r2SCAN+rVV10 on r2SCAN geometries run on free h-BN monolayer in vacuum, one impact of a neutral 35 eV Ar atom, incident along the normal, aimed at a point 0.1 Å from the highest B atom, on a line that passes 0.10 Å from B at the top and 1.38 Å from N at the top, slab at 0 K, at the moment of the greatest force on the projectile (remark: not checked against measurements; one trajectory, not a mean) finished: potential energy change ΔE_pot from the resting slab and far-off projectile = 17.24 eV
PBEsol on r2SCAN geometries run on initially bare Si(100), with buckled dimers (p(2×2)), after adding 13.5 F per nm², one impact of a neutral 15 eV Ar atom, incident along the normal, aimed at a point 0.1 Å from the highest Si atom, on a line that passes 1.30 Å from F 0.8 Å above the top and 1.50 Å from F 0.6 Å above the top, slab at 0 K, at the moment of the greatest force on the projectile (remark: not checked against measurements; one trajectory, not a mean) finished: potential energy change ΔE_pot from the resting slab and far-off projectile = 7.29 eV
r2SCAN+rVV10 on r2SCAN geometries run on WS2 monolayer, one impact of a neutral 15 eV Ar atom, incident along the normal, on a line that passes 0.49 Å from S at the top and 1.42 Å from W 1.6 Å below the top, slab at 0 K, at the moment of the greatest force on the projectile (remark: not checked against measurements; one trajectory, not a mean) finished: potential energy change ΔE_pot from the resting slab and far-off projectile = 7.19 eV
r2SCAN+rVV10 on r2SCAN geometries run on fluorinated (-111) surface of monoclinic HfO2 with 18.3 fluorine atoms per square nanometer, one impact of a neutral 50 eV Ne atom, incident along the normal, on a line that passes 1.14 Å from F 1.0 Å above the top and 1.30 Å from Hf 0.5 Å below the top, slab at 0 K, at the moment of the greatest force on the projectile (remark: not checked against measurements; one trajectory, not a mean) finished: potential energy change ΔE_pot from the resting slab and far-off projectile = 22.87 eV
r2SCAN+rVV10 on r2SCAN geometries run on bare MgO(100), one impact of a neutral 35 eV Ar atom, incident along the normal, aimed at a point 0.1 Å from the middle of the widest gap between the top atoms, on a line that passes 1.40 Å from O at the top and 1.45 Å from Mg at the top, slab at 0 K, at the moment of the greatest force on the projectile (remark: not checked against measurements; one trajectory, not a mean) finished: potential energy change ΔE_pot from the resting slab and far-off projectile = 14.73 eV
r2SCAN+rVV10 on r2SCAN geometries run on NH2/NH3 (3:1) on AlN(0001), one ligand per top Al atom, one impact of a neutral 25 eV Ar atom, incident along the normal, on a line that passes 0.88 Å from H 0.5 Å above the top and 0.77 Å from H 0.3 Å above the top, slab at 0 K, at the moment of the greatest force on the projectile (remark: not checked against measurements; one trajectory, not a mean) finished: potential energy change ΔE_pot from the resting slab and far-off projectile = 9.05 eV
HSE06 on r2SCAN geometries run on β-phase Si3N4(0001) with NH2 at 6.0 and NH at 6.0 per nm², following replacement of 6.0 NH2 per nm² with Cl, one impact of a neutral 50 eV Ar atom, incident along the normal, aimed at a point 0.1 Å from the highest Si atom, on a line that passes 1.00 Å from Cl 1.7 Å above the top and 0.10 Å from Si 0.1 Å below the top, slab at 0 K, at the moment of the greatest force on the projectile (remark: not checked against measurements; one trajectory, not a mean) finished: potential energy change ΔE_pot from the resting slab and far-off projectile = 16.18 eV
r2SCAN+rVV10 on r2SCAN geometries run on Cu(111) with 9.1 nm⁻² of Cl added to the clean surface, one impact of a neutral 15 eV Ar atom, incident along the normal, on a line that passes 0.84 Å from Cl 1.6 Å above the top and 0.17 Å from Cu 0.4 Å below the top, slab at 0 K, at the moment of the greatest force on the projectile (remark: not checked against measurements; one trajectory, not a mean) finished: potential energy change ΔE_pot from the resting slab and far-off projectile = 6.23 eV
RPBE on r2SCAN geometries run on bare TiN(100) slab, one impact of a neutral 25 eV Ar atom, incident along the normal, on a line that passes 0.63 Å from N at the top and 1.49 Å from Ti 0.2 Å below the top, slab at 0 K, at the moment of the greatest force on the projectile (remark: not checked against measurements; one trajectory, not a mean) finished: potential energy change ΔE_pot from the resting slab and far-off projectile = 15.47 eV
r²SCAN run on bare amorphous Al2O3, one impact of a neutral 50 eV Ar atom, incident along the normal, aimed at a point 0.1 Å from the highest Al atom, on a line that passes 0.10 Å from Al 0.5 Å below the top and 1.69 Å from O at the top, slab at 0 K, at the moment of the greatest force on the projectile (remark: not checked against measurements; one trajectory, not a mean; a learned potential made the glass) finished: potential energy change ΔE_pot from the resting slab and far-off projectile = 24.39 eV
RPBE on r2SCAN geometries run on clean Mo(110), one impact of a neutral 50 eV Ar atom, incident at 75° from the normal, on a line that passes 1.83 Å from Mo at the top and 1.43 Å from Mo at the top, slab at 0 K, at the moment of the greatest force on the projectile (remark: not checked against measurements; one trajectory, not a mean) finished: potential energy change ΔE_pot from the resting slab and far-off projectile = 4.32 eV
PBEsol on r2SCAN geometries run on MoS2 monolayer, one impact of a neutral 75 eV Ar atom, incident along the normal, aimed at a point 0.1 Å from the highest atom, which is S, on a line that passes 0.10 Å from S at the top and 1.73 Å from Mo 1.6 Å below the top, slab at 0 K, at the moment of the greatest force on the projectile (remark: not checked against measurements; one trajectory, not a mean) finished: potential energy change ΔE_pot from the resting slab and far-off projectile = 33.49 eV